DFT results

TaPt2S6 (C2/m) was studied in optB88-vdW, where its enthalpy of formation equals -0.75 eV/atom. Within SevenNet-0 (machine-learned potential), antiperovskite Ca3GeN is found to have an enthalpy of formation of -0.79 eV/atom. NbSi2C3 (I-4m2) was studied in DFT (PBEsol), where its cell volume per atom equals 11.6 Å³/atom. Within SevenNet-l3i5 (machine-learned potential), Li8GeO6 (R-3) is found to have an isotropic shear modulus μ (Hill approximation) of 57.03 GPa, a polycrystalline Young's modulus (Hill) of 142.4 GPa, an elastic stiffness c11 of 177.0 GPa, an elastic stiffness c12 of 66.03 GPa, an elastic stiffness c13 of 50.18 GPa and an elastic stiffness c33 of 165.8 GPa.